Simulation summary

Within r2SCAN+rVV10, tetragonal Bi2La4O (space group I4mm) is found to have an incompressibility of 61 GPa.